Calculated properties

crystal; symmetry; case; functional; remark; result
AbA-BcB-CaC-AcA stacked MoSe2 homostructure of 4 layers; -; stacking written from the bottom layer up, anion sites capitalized; optB86b-vdW; not checked against measurements; "lattice constant (fixed at the monolayer value) 3.291 Å; interlayer E_bind (per interface) 25.10 meV Å⁻²; electrostatic potential of the top vacuum region relative to the bottom one -105.2 mV; vertical electric polarisation P_2D (upwards taken as positive) -0.931 pC/m"
monoclinic InGaZnO4; P2/m, no. 10; Zn-on-Ga antisite defect, Ga and Zn ordered in rows, charge -1, atom: O with 1 Ga at 1.86 Å and 3 Zn at 1.95 to 2.21 Å, 2.0 Å from the defect; HSE06 ΔSCF on r2SCAN geometries; such values missed their lab check; "O 1s core-level shift relative to the same site in the perfect crystal -0.82 eV; O 1s XPS chemical shift vs. the mean of all oxygen sites in the defect-free crystal -0.55 eV"
a-SiO2 (4.1 OH/nm²); -; inhibitor layer of methanesulfonic acid (bound by MeSO3H + OH* → CH3SO3* + H2O), 0.7 molecules per nm² in a 1.45 nm² surface cell; r2SCAN+rVV10; "one patch of a glass that a learned potential made; the slab has a lower form"; "fraction of surface area covered by the molecules' vdW spheres 0.14; maximum pinhole diameter 11.5 Å; mean height of the topmost atoms of the molecules above the surface 2.4 Å"
clean (0001) surface of ruthenium; -; "reaction Ta(NtBu)(NMe2)3 → C10H26N4Ta* + H* (by C-H scission; Ta(NtBu)(NMe2)3 = (tert-butylimido)tris(dimethylamido)tantalum) at a full inhibitor layer of aniline (bound by aniline → C6H6N* + ½ H2; 1.9 per nm²), in-plane cell area 1.57 nm²"; optB88-vdW//r2SCAN+rVV10; not checked against measurements; "energy of the transition state with respect to the separated reactants -0.38 eV; ETS − EIS, with the adsorbed state as initial state (IS) 0.89 eV; ΔE‡ shift of the TS level by the inhibitor (inhibited − uninhibited, best site on each) 2.28 eV; reaction energy before product desorption, relative to the separated reactants -0.87 eV"
a-InZnO (In:Zn = 1:2); -; "O atom (bonded to 3 In and 1 Zn; 2.84 Å from the defect) at interstitial H (charge -1; as H on metal; nearest metals In at 1.9 Å, In at 1.9 Å, In at 3.1 Å, Zn at 3.1 Å and Zn at 3.2 Å)"; DFT-r2SCAN; "not checked against measurements; a learned potential made the glass; usually not the lowest form at this charge; without the cell's charged background, about 0.2 eV higher per unit of positive charge; with the core hole its sign may differ"; "initial-state ΔBE(O 1s) vs. the O mean in the defect-free film -0.16 eV; initial-state O 1s core-level shift (CLS) from the same atom's binding energy in the pristine structure -0.01 eV"
polar orthorhombic (Pca21) Hf0.5Zr0.5O2 with Sc on 6.25% of the cation sites and Ta on 6.25% of the cation sites; -; stress-free, one quasi-random Hf14Zr14Sc2Ta2O64 cell; DFT-HSE06; not checked against measurements; "unit-cell edge length a 5.247 Å; lattice parameter b 5.031 Å; cell length c 5.062 Å"
clean (110) surface of molybdenum; -; reaction RuCp2 → Ru(C5H5)* + C5H5* (RuCp2 = bis(cyclopentadienyl)ruthenium), in-plane cell area 1.12 nm²; r2SCAN+rVV10; "this method missed its lab check on barriers; a higher saddle may lie on the way; crowded by its periodic images"; energy of the transition state with respect to the separated reactants -2.87 eV
WSi2; I4/mmm; free-standing 1.17 nm thick (001) film, 9 atomic layers, both faces Si-terminated and cut 1.29 Å above the next W layer, 300 K, current along [010]; RPBE on rescaled r2SCAN geometries; not checked against measurements; "ballistic conductance per width G/W at -0.2 eV relative to the Fermi level 7.57 G₀/nm; ballistic conductance per width G/W at -0.1 eV relative to the Fermi level 5.94 G₀/nm; ballistic conductance per width G/W at +0.1 eV relative to the Fermi level 7.56 G₀/nm; ballistic conductance per width G/W at +0.2 eV relative to the Fermi level 9.00 G₀/nm"
the reaction SiHCH3* → CH3* + SiH* on Si-terminated C49-TiSi2(021) (axes a < c < b); -; -; harmonic transition-state theory on r2SCAN+rVV10//rev-vdW-DF2; the same calculation in rev-vdW-DF2 missed its lab check on barriers; "log10(kf/s⁻¹) at 200 °C -0.6; log10(kf/s⁻¹) at 300 °C 1.7; log10(kf/s⁻¹) at 400 °C 3.3; lg(k_rev/s⁻¹) at 300 °C, site-normalised, unit coverages -2.2"
4H-SiC(0001):OH (all top Si atoms singly terminated); -; "surface O atom (bonded to Si, and to Zr of the adsorbate; 0.1 Å above the adsorbate-free surface's top heavy atom) beside reacted Zr(NMe2)4 (turned into C8H26N4Zr (with H2 from the slab, on O)), surface coverage 1.02 nm⁻²"; PBEsol ΔSCF on r2SCAN+rVV10 geometries; "its lab check passed, but had no case like this; an idealized termination; other products may be lower"; O 1s core-electron binding energy (CEBE) from the adsorbate-free substrate's vacuum level on a scale anchored to one measured line 535.05 eV
the reaction CH3CH(CH3)NCH2* → CH3CH(CH3)NCH* + H* on Ni/Si-terminated NiSi(111); -; -; RPBE//rev-vdW-DF2; not checked against measurements; ΔrE for separately adsorbed species 0.02 eV
CH3C(CH2)NH2 adsorbed on Rh(111); -; -; optB88-vdW//rev-vdW-DF2; the same calculation in rev-vdW-DF2 missed its lab check on binding energies; "ΔG_ads (harmonic approximation, 200 °C, 10 Pa) -0.45 eV; ΔG_ads (harmonic approximation, 300 °C, 10 Pa) -0.16 eV; ΔG_ads (harmonic approximation, 400 °C, 10 Pa) 0.12 eV"
a free-standing (111) film of 4 cation layers cut from cubic P-43m HfO2; -; bare, held to its symmetry; PBEsol on r2SCAN+rVV10 geometries; "not checked against measurements; keeps its phase only while its symmetry is held"; "specific surface energy (mean of both faces) 1.18 J/m2; energy difference E − Em (m: bulk monoclinic P21/c phase) 562.9 meV per cation; abs(E_vac(top face) − E_vac(bottom face)) 0.05 eV"
CoSi2(111) (bare, Si-Co-Si termination); -; "surface Si atom (bonded to 3 Co and 3 Si, and to F of the adsorbate; level with the adsorbate-free surface's top heavy atom; one of 3 alike) beside reacted WF6 (split into F5W (on Co and Si) and F (on Si)), surface coverage 0.91 nm⁻²"; r2SCAN ΔSCF on r2SCAN+rVV10 geometries; "its lab check passed, but had no case like this; other products may be lower"; "Si 2p3/2 binding energy (referenced to the Fermi level, calibrated to one measured line) 100.03 eV; EB(Si 2p3/2) − EB(substrate Si 2p3/2) 0.64 eV; ΔBE_initial(Si 2p3/2) vs. substrate peak 0.49 eV; Si 2p3/2 XPS shift due to final-state effects, measured from the substrate's own peak 0.15 eV"
aqueous cleavage of the Si-O bond of Si(OSi(OH)3)(OH)2-OSi(OH)3 (a cluster model of SiO2) by acid hydrolysis with H3O⁺; -; 1 M etchant, 3 more waters treated explicitly, associative channel; PBE0-D3(BJ)/SMD//B3LYP-D4; "this method missed its lab check; probably too high, as the hydronium must stay beside the bond"; "Gibbs free energy barrier at 25 °C (largest rise from the reactants or any preceding minimum) 80.7 kJ mol⁻¹; log10 of the Eyring rate constant per bond (s⁻¹) at 25 °C and 1 M etchant -1.4"
wurtzite-type Al0.67Sc0.33N with magnesium substituted on 4.17% and titanium on 4.17% of the cation sites; -; no applied stress, one SQS realization with cell contents Al28Sc16Ti2Mg2N48, uniformly poled (one domain); DFT-PBEsol; not checked against measurements; "elastic tensor component C11 285 GPa; elastic tensor component C12 149 GPa; elastic tensor component C13 133 GPa; elastic tensor component C33 161 GPa; elastic tensor component C44 96 GPa"